DFT results

| Crystal | Case | Theory | Remark | Ir 4f7/2 core-electron binding energy (CEBE) from EF on a scale anchored to one measured line [eV] | Ir 4f7/2 chemical shift referenced to the substrate's own Ir 4f7/2 line [eV] |
|---|---|---|---|---|---|
| Ir(111) slab with a p(2×2) array of O adatoms in threefold fcc positions (¼ monolayer) | surface Ir atom (bonded to 9 Ir, and to Si of the adsorbate; 1.2 Å below the adsorbate-free surface's top heavy atom) beside reacted SiH2 (split into SiH (on Ir and O) and H (on Ir)), adsorbate coverage of 0.98 per nm² | PBEsol ΔSCF on r2SCAN+rVV10 geometries | its lab check passed, but had no case like this; other products may be lower | 60.49 | -0.32 |